Formula  Space group  System  Theory  Remark  Result
Nb3WS4Se4  -  sheet, in-plane uniaxial ε = +2%, ⊥ shortest lattice translation  PBE  -  N(E) within ~0.2 eV of E_F 0.604 states/eV per atom
2H-CuGaO2  P6_3/mmc  -1.5% equibiaxial strain in (0001)  PBEsol+D3(BJ)  -  total energy per atom referenced to zero strain 5.480 meV per atom; mean biaxial stress (tension positive) -4.836 GPa
Ca4PSbO  I4mm  -0.8% biaxial strain in the (001) plane  PBEsol  -  hole eff. mass (directional harmonic avg.) 0.332 m_0; total energy per atom referenced to zero strain 1.261 meV per atom; mean biaxial stress (tension positive) -1.099 GPa
Nb3AsP2  Cm  ordered Cm structure with 25% unlike-atom pairs  PET-MAD-S 1.6 (machine-learned potential)  -  volume per atom 16 Å³/atom
YScInN3  P3m1  -  PBE  doubtful  hole eff. mass (directional harmonic avg.) 0.424 m_0
MgCd2O3  Cmc2_1  -  PBE+D3(BJ)  -  calculated bandgap 0.6 eV
KYCoO3  Imm2  -  r2SCAN  -  largest on-site spin moment 0.886 Bohr magnetons
NbBGe2  R3m  -  PBEsol  -  N(E) within ~0.2 eV of E_F 0.324 states/eV per atom; mean Fermi speed 6.645 10⁵ m/s